First-principles data

Task: estimate the harmonic transition-state theory on optB88-vdW//rev-vdW-DF2 result for MoOCl4* dissociation to MoOCl3* + Cl* on C2H5/Mo(110) with 3.6 C2H5 species/nm² (A = 1.12 nm²) (remark: the same calculation in rev-vdW-DF2 missed its lab check on clean surfaces' barriers; the layer rearranges into a higher form than its reference, and a lower one may exist; may be too fast, as any rise to the separated fragments isn't counted).
Answer: log₁₀ of the reaction probability per gas-surface collision at 300 °C, without blocking by the layer 0.0

Q: What does harmonic transition-state theory on RPBE//rev-vdW-DF2 give for the reaction Ru(tmm)(CO)3* → Ru(CH2C(CH)CH2)(CO)3* + H* on Ru(0001) precovered with 3.8 NH per nm² (1.59 nm² cell, tmm: trimethylenemethane) (remark: may be too fast, as any rise to the separated fragments isn't counted)?
A: The log₁₀ of the reaction probability per gas-surface collision at 300 °C, without blocking by the layer is -5.8.

Task: estimate the harmonic transition-state theory on r2SCAN+rVV10//rev-vdW-DF2 result for CH3CH2OH* dissociation to CH2CH2OH* + H* on CO/Rh(111) with 9.9 CO species/nm² (A = 1.01 nm²) (remark: the same calculation in rev-vdW-DF2 missed its lab check on clean surfaces' barriers; any barrier to entering the layer is left out; the slab's lower magnetic state isn't used).
Answer: log₁₀ of the reaction probability per gas-surface collision at 300 °C, without blocking by the layer -3.2